Simulation summary

compound; space group; system; method; remark; result
CaCuBi(10-10); No. 186; 15.9 Å thick film; PBEsol; -; DOS within ~0.2 eV of E_F 0.181 states/eV per atom
AgHg2BSe4; No. 82; -; HSE06; -; calculated E_g 0.63 eV
MgTi2Sn; No. 123; Pb_{Mg} center, x_Pb = 25%; r2SCAN+SOC; -; DOS within ~0.4 eV of E_F 0.807 states/eV per atom
gamma-Ni2SiO4; -; Cl_{O} center, 1 out of 16; HISS; doubtful: the run may have ended in a false, metastable or unconverged electronic or spin state; "calculated widest gap in the density of states around E_F 3.505 eV; calculated energy separation between the highest filled and lowest empty states 0.000 eV; largest atomic spin magnetic moment 1.786 μB"
CsNaHgF6(11-20); No. 149; 8.9 Å thick film; HSE06; doubtful: the cells may differ in a second way, such as a distortion that only some of them made, so their differences needn't come from the stated change; calculated E_g 0.43 eV
BaAg2ZnF8; No. 2; -; PBEsol; -; DOS within ~0.4 eV of E_F 0.399 states/eV per atom
Li2O; No. 225; Mo_{Li} center, 1 out of 32; Hartree-Fock; -; "total spin moment m_s of the cell 5 μB; largest atomic spin magnetic moment 3.861 μB"
VRh6Ga; P4/mmm; neutral Rh vacancy (next to 2 Ga, 8 Rh and 2 V), 32-atom cell, from the pure elements; optB88-vdW; doubtful: it includes the strain energy of another functional's geometry; energy of formation 1.83 eV
Ta2PdSe6; C2/m; -; vdW-DF2; -; DOS within ~0.4 eV of E_F 0.175 states/eV per atom
Zr5AlC2; No. 187; Pb_{Al} center, 1 out of 4; LDA; -; DOS within ~0.4 eV of E_F 0.573 states/eV per atom
Zr3CN2; P-6m2; neutral Zr vacancy (site 3 of 4), 36-atom cell; HSE06; -; DOS within ~0.4 eV of E_F 0.238 states/eV per atom
PtAu3In2; No. 12; -; PBEsol; -; "unit-cell edge length a 13.38 angstrom; b-axis length 3.380 angstrom; lattice parameter c 10.54 angstrom"